{"formula": "monoclinic CuNiCo3O8", "sg": "No. 8", "xc": "r²SCAN+U", "volume per atom [Å³ per atom]": 9.8}
{"formula": "monoclinic FeTaSe3", "sg": "No. 12", "xc": "r²SCAN+rVV10", "volume per atom [Å³ per atom]": 22.5}
{"formula": "triclinic Ca7Zr3Sb2O18", "sg": "No. 1", "xc": "DFT (r2SCAN)", "volume per atom [Å³ per atom]": 12.9}
{"formula": "monoclinic CsLa2CuS4", "sg": "No. 12", "xc": "r²SCAN+rVV10", "volume per atom [Å³ per atom]": 28.4}